Crystal; Symmetry; Functional; Result; measured
rock-salt GeS; Fm-3m; r2SCAN+rVV10; "unit-cell parameter a 5.366 Å; mass density 4.501 g/cm^3; mean nearest-neighbor separation 2.683 Å; shortest interatomic distance involving Ge 2.683 Å"; GeS (amorphous): density = 3.31 g/cm³ (freshly precipitated powder)
FeIO2; C2/m; PBEsol; "unit-cell parameter a 5.879 Å; length of lattice vector b 3.151 Å; cell parameter along the c axis 6.596 Å; mass density 6.421 g/cm^3; mean nearest-neighbor separation 2.075 Å; conventional unit-cell parameter β 114.6 deg"; -